| Crystal | Space group | Functional | Remark | Curie-Weiss temperature θ_CW [K] |
|---|---|---|---|---|
| lanthanum chromium carbide La3Cr2C6 | P6_3/m | r2SCAN | With all its spins parallel, the crystal lies 107 meV per spin above this order in r2SCAN, which is far more than in the model. So its spins don't follow the model, and none of these values can be relied on | -380 |
| Zr2TiInC | P4/mmm | r2SCAN | - | 107 |